Formula	Space group	System	Method	Remark	Result
zinc(II) oxide	-	H-N pair (H<sub>i</sub>–N<sub>O</sub>), net spin 1 μB at charge +3 and 0 μB at charge +2	r²SCAN	one charge is never the lowest (negative U); the pair isn't bound at some charges; one charge would lose its carrier to a band; such energies were too low in their lab check	photon energy of vertical emission on electron capture at charge +3, if radiative 0.68 eV; vertical photoionisation energy for hole release from charge state +3 0.58 eV
hexagonal La2O3	P-3m1	N on O's site, net spin 0 μB at charge +7 and 1 μB at charge +6, in a metastable form at charge +6	HISS	it has rearranged away from the named sites; one charge is never the lowest (negative U); an unsure charge correction; the host also self-traps holes; such values missed their lab check	vertical optical emission energy, defect to valence band, charge +6 before capture 3.02 eV; vertical photoionisation energy for hole release from charge state +7 5.50 eV
quartz (silicon dioxide)	P3<sub>2</sub>21	vacancy-F pair (Vac<sub>O</sub>–F<sub>O</sub>), net spin 1 μB at charge 0 and 0 μB at charge -1, in a metastable form at charge -1	HISS	such values missed their lab check	photon energy of vertical emission on electron capture at charge 0, if radiative 0.43 eV; vertical photoionisation energy for electron release from charge state -1 3.38 eV; vertical optical emission energy, defect to valence band, charge -1 before capture 5.60 eV; vertical photoionisation energy for hole release from charge state 0 8.54 eV
silicon	-	N-Ge pair (N<sub>Si</sub>–Ge<sub>Si</sub>), net spin 0 μB at charge +1 and 1 μB at charge 0	r²SCAN	such energies were too low in their lab check	photon energy of vertical emission on electron capture at charge +1, if radiative 0.36 eV; vertical photoionisation energy for hole release from charge state +1 0.41 eV
monoclinic HfO2	P21/c	Sn on Hf's site next to Ta on Hf's site, net spin 1 μB at charge 0 and 0 μB at charge -1	DD-r2SCAN	one charge is never the lowest (negative U); such values missed their lab check	photon energy of vertical emission on electron capture at charge 0, if radiative 0.90 eV; vertical photoionisation energy for electron release from charge state -1 3.17 eV
HfZrO4	Pc	vacancy of O next to interstitial H, on the O site with 2 Hf + 1 Zr neighbours at a mean 2.11 Å, net spin 0 μB at charge +3 and 1 μB at charge +2	HISS	one charge is never the lowest (negative U); the pair isn't bound at some charges; the host also self-traps holes; such values missed their lab check	vertical optical emission energy, defect to valence band, charge +2 before capture 3.06 eV; vertical photoionisation energy for hole release from charge state +3 5.63 eV
rutile stannic oxide	-	Sn-site Co (Co<sub>Sn</sub>), net spin 1 μB at charge 0 and 2 μB at charge -1, in a metastable form at charge -1	DD-r2SCAN	a lower electronic state was found; such values missed their lab check	photon energy of vertical emission on electron capture at charge 0, if radiative 1.20 eV; vertical photoionisation energy for electron release from charge state -1 3.04 eV; vertical optical emission energy, defect to valence band, charge -1 before capture 0.95 eV; vertical photoionisation energy for hole release from charge state 0 2.78 eV
aluminum nitride	-	H-Ti pair (H<sub>i</sub>–Ti<sub>Al</sub>), net spin 1 μB at charge +1 and 0 μB at charge 0, in a metastable form at charge +1	r²SCAN	one charge is never the lowest (negative U); such energies were too low in their lab check	photon energy of vertical emission on electron capture at charge +1, if radiative 3.00 eV; vertical photoionisation energy for hole release from charge state +1 1.90 eV
beta-silicon nitride	-	P-P pair (P<sub>Si</sub>–P<sub>Si</sub>), net spin 1 μB at charge +1 and 0 μB at charge 0, in a metastable form at charge +1	DD-r2SCAN	it has rearranged away from the named sites; one charge is never the lowest (negative U); such values missed their lab check	photon energy of vertical emission on electron capture at charge +1, if radiative 2.98 eV; vertical photoionisation energy for electron release from charge state 0 5.92 eV; vertical optical emission energy, defect to valence band, charge 0 before capture 1.03 eV; vertical photoionisation energy for hole release from charge state +1 3.97 eV
corundum (aluminum oxide)	-	Al-site vanadium, net spin 0 μB at charge +2 and 1 μB at charge +1	HISS	such values missed their lab check	photon energy of vertical emission on electron capture at charge +2, if radiative 6.58 eV; vertical photoionisation energy for electron release from charge state +1 9.35 eV; vertical optical emission energy, defect to valence band, charge +1 before capture 0.10 eV; vertical photoionisation energy for hole release from charge state +2 2.87 eV
germanium	-	Ga-Ga pair (Ga<sub>Ge</sub>–Ga<sub>Ge</sub>), net spin 1 μB at charge -1 and 0 μB at charge -2	HSE06	the pair isn't bound at some charges; such energies were too low in their lab check	photon energy of vertical emission on electron capture at charge -1, if radiative 0.42 eV; vertical photoionisation energy for hole release from charge state -1 0.38 eV
C-type yttria	-	O-site N (N<sub>O</sub>), net spin 1 μB at charge 0 and 0 μB at charge -1	DD-r2SCAN	such values missed their lab check	photon energy of vertical emission on electron capture at charge 0, if radiative 2.39 eV; vertical photoionisation energy for electron release from charge state -1 4.64 eV
anatase (titania)	-	Ti-site Ni (Ni<sub>Ti</sub>), net spin 1 μB at charge -1 and 2 μB at charge -2	r²SCAN	such energies were too low in their lab check	photon energy of vertical emission on electron capture at charge -1, if radiative 0.24 eV; vertical photoionisation energy for electron release from charge state -2 2.21 eV
gallium(III) arsenide	-	Ga-site Ta (Ta<sub>Ga</sub>), net spin 0 μB at charge +2 and 1 μB at charge +1	HSE06	such energies were too low in their lab check	photon energy of vertical emission on electron capture at charge +2, if radiative 1.09 eV; vertical photoionisation energy for electron release from charge state +1 1.32 eV; vertical photoionisation energy for hole release from charge state +2 0.26 eV
monoclinic ZrO2	P21/c	Ir on Zr's site, net spin 1 μB at charge 0 and 0 μB at charge -1	HISS	such values missed their lab check	photon energy of vertical emission on electron capture at charge 0, if radiative 2.15 eV; vertical photoionisation energy for electron release from charge state -1 3.93 eV
hexagonal boron nitride	-	B vacancy defect (Vac<sub>B</sub>), net spin 1 μB at charge -2 and 0 μB at charge -3, in a metastable form at charge -3	HISS	an unsure charge correction; such values missed their lab check	photon energy of vertical emission on electron capture at charge -2, if radiative 0.33 eV; vertical photoionisation energy for electron release from charge state -3 1.53 eV; vertical optical emission energy, defect to valence band, charge -3 before capture 4.73 eV; vertical photoionisation energy for hole release from charge state -2 5.93 eV
beta-gallium(III) oxide	-	Ga-site Mo (Mo<sub>Ga</sub>), on the Ga site with 6 O neighbours at a mean 2.00 Å, net spin 0 μB at charge +3 and 1 μB at charge +2, in a metastable form at charge +3	HSE06	such energies were too low in their lab check	photon energy of vertical emission on electron capture at charge +3, if radiative 1.94 eV; vertical photoionisation energy for electron release from charge state +2 4.13 eV
carbon	Fd-3m	S-vacancy complex (Vac<sub>C</sub>–S<sub>C</sub>), net spin 0 μB at charge 0 and 1 μB at charge -1	HSE06	such energies were too low in their lab check	photon energy of vertical emission on electron capture at charge 0, if radiative 1.44 eV; vertical photoionisation energy for electron release from charge state -1 1.86 eV; vertical optical emission energy, defect to valence band, charge -1 before capture 3.43 eV; vertical photoionisation energy for hole release from charge state 0 3.86 eV
gallium(III) phosphide	-	P on the Ga site (P<sub>Ga</sub>), net spin 1 μB at charge +1 and 0 μB at charge 0	DD-r2SCAN	such values missed their lab check	photon energy of vertical emission on electron capture at charge +1, if radiative 0.74 eV; vertical photoionisation energy for hole release from charge state +1 1.62 eV
4H-silicon carbide	-	C-site Al (Al<sub>C</sub>), on the quasi-cubic site of C, net spin 0 μB at charge +5 and 1 μB at charge +4	HSE06	it has rearranged away from the named sites; an unsure charge correction; such energies were too low in their lab check	photon energy of vertical emission on electron capture at charge +5, if radiative 2.66 eV; vertical photoionisation energy for hole release from charge state +5 0.48 eV
c-indium(III) oxide	-	vacancy-Mo pair (Vac<sub>In</sub>–Mo<sub>In</sub>), on the In site with 6 O neighbours at a mean 2.18 Å and the In site with 6 O neighbours at a mean 2.19 Å, net spin 1 μB at charge +1 and 0 μB at charge 0	HSE06	one charge is never the lowest (negative U); the host also self-traps holes; such energies were too low in their lab check	vertical optical emission energy, defect to valence band, charge 0 before capture 0.10 eV; vertical photoionisation energy for hole release from charge state +1 2.19 eV
wurtzite BeO	P63mc	B on Be's site, net spin 1 μB at charge 0 and 0 μB at charge -1	HISS	one charge is never the lowest (negative U); such values missed their lab check	photon energy of vertical emission on electron capture at charge 0, if radiative 0.69 eV; vertical photoionisation energy for electron release from charge state -1 6.04 eV; vertical optical emission energy, defect to valence band, charge -1 before capture 4.80 eV; vertical photoionisation energy for hole release from charge state 0 10.15 eV
2H-tungsten diselenide	-	Se vacancy defect (Vac<sub>Se</sub>), net spin 0 μB at charge 0 and 1 μB at charge -1	DD-r2SCAN	such values missed their lab check	photon energy of vertical emission on electron capture at charge 0, if radiative 0.20 eV; vertical photoionisation energy for electron release from charge state -1 0.43 eV; vertical optical emission energy, defect to valence band, charge -1 before capture 1.02 eV; vertical photoionisation energy for hole release from charge state 0 1.24 eV
hafnon (hafnium orthosilicate)	-	Hf-site Sn (Sn<sub>Hf</sub>), net spin 1 μB at charge -1 and 0 μB at charge -2	DD-r2SCAN	one charge is never the lowest (negative U); such values missed their lab check	photon energy of vertical emission on electron capture at charge -1, if radiative 1.27 eV; vertical photoionisation energy for electron release from charge state -2 4.04 eV; vertical optical emission energy, defect to valence band, charge -2 before capture 4.55 eV; vertical photoionisation energy for hole release from charge state -1 7.31 eV
wurtzite GaN	P63mc	Mg on Ga's site next to a vacancy of Ga, net spin 2 μB at charge -2 and 1 μB at charge -3	HISS	the pair isn't bound at some charges; such values missed their lab check	photon energy of vertical emission on electron capture at charge -2, if radiative 0.68 eV; vertical photoionisation energy for electron release from charge state -3 2.14 eV; vertical optical emission energy, defect to valence band, charge -3 before capture 1.92 eV; vertical photoionisation energy for hole release from charge state -2 3.38 eV
indium(III) phosphide	-	In-site Pt (Pt<sub>In</sub>), net spin 3 μB at charge 0 and 2 μB at charge -1	HSE06	the spin is unsure; such energies were too low in their lab check	photon energy of vertical emission on electron capture at charge 0, if radiative 0.35 eV; vertical photoionisation energy for electron release from charge state -1 0.75 eV; vertical optical emission energy, defect to valence band, charge -1 before capture 0.60 eV; vertical photoionisation energy for hole release from charge state 0 1.00 eV
IGZO	P2/m	vacancy-Hf pair (Vac<sub>Ga</sub>–Hf<sub>In</sub>), with its cations ordered, on the In site with 6 O neighbours at a mean 2.19 Å, net spin 0 μB at charge +2 and 1 μB at charge +1, in a metastable form at charge +2 and +1	DD-r2SCAN	the same atoms are lower as another defect; the spin is unsure; may be a broken-symmetry spin state; such values missed their lab check	photon energy of vertical emission on electron capture at charge +2, if radiative 1.36 eV; vertical photoionisation energy for electron release from charge state +1 3.80 eV; vertical optical emission energy, defect to valence band, charge +1 before capture 0.28 eV; vertical photoionisation energy for hole release from charge state +2 2.73 eV